Calculations on potassium-site strontium (site 1 of 2) in alpha-dipotassium ditelluride (1 out of 18) with PET-OMat-S (machine-learned potential) yield a substitution energy of -1.30 eV.
With HSE06, we obtain for potassium-site calcium in tetragonal K2AuBr4 in P4/mmm (1 out of 8) a density of states within about 0.4 eV of the Fermi level of 0.249 states/eV per atom.
With r²SCAN, we obtain for Pd3Cu7 in C2/m a formation energy of -0.11 eV/atom.
Calculations on hexagonal MgZnIn(11-20) surface in P-6m2 (13.9 Å thick layer) with r2SCAN+SOC yield a density of states within about 0.2 eV of the Fermi level of 0.389 states/eV per atom.